Within DFT-HSE06, lutetium pyrosilicate (Lu2Si2O7) (space group No. 14) is found to have an enthalpy of formation of -3.36 eV/atom.
Within DFT-r2SCAN, NbTa3N4O4 (space group No. 5) is found to have a K0 of 216 GPa.
GeSi7 (space group Pmn21) was studied in DFT-r2SCAN, where its lattice constant a equals 3.866 Å, its lattice parameter b equals 15.46 Å and its length of lattice vector c equals 5.462 Å.
Within DFT (LDA), Y3In3SeS5 (space group Cm) (remark: doubtful: it includes the strain energy of another functional's geometry) is found to have an excess enthalpy over a mechanical mixture of R3m YInSe2 and R3m YInS2 of 0.527 meV per atom.
Within DFT-PBEsol, the Pb_Ti defect (site 3 of 5) in Cr2Ti5C2N5 (space group No. 160) (6.67% Pb doping) is found to have a lattice constant a of 3.026 Å, a length of lattice vector c of 50.32 Å, an average of the 6 shortest interatomic distances from the doping site of 2.322 Å and a change in cell volume per atom of 3.616 %.
Within DFT-HSE06, the Br_Cl defect (site 2 of 2) in Pb2AgLiCl6 (space group No. 146) (1 out of 18) is found to have a lattice constant a of 7.137 Å, a length of lattice vector c of 18.74 Å, an average of the 4 shortest interatomic distances from the doping site of 2.948 Å and a change in cell volume per atom of 1.095 %.
Fe3Mn (110) (space group No. 123) (film thickness 7.8 Å) was studied in DFT-PBEsol, where its mean nearest-neighbour distance equals 2.383 Å, its slab thickness between the outermost nuclei equals 5.827 Å and its shortest interatomic distance equals 2.377 Å.
Within DFT-PBEsol, ZrCuAl (space group P-62m) is found to have a K0 of 133 GPa.
Within DFT-PBEsol, the Pb_Al defect in Al2Sc6N (space group No. 225) (1 out of 8) is found to have an electronic density of states near the Fermi level (within about 0.4 eV) of 0.840 states/eV per atom.
The neutral Ca_Ga defect in GaCu3Ca2 (space group No. 194) (36-atom supercell, elemental reference states) was studied in MACE-MPA-0 (machine-learned potential), where its formation energy equals 2.24 eV.
Within PBEsol+D3, ordered In0.4Ga0.6Sb (100) (space group No. 119) (film thickness 8.9 Å) is found to have an ionization potential of 4.43 eV.
Within DFT-HSE06, CoW (10-10) (space group No. 194) (film thickness 12.4 Å) is found to have a workfunction of 4.80 eV.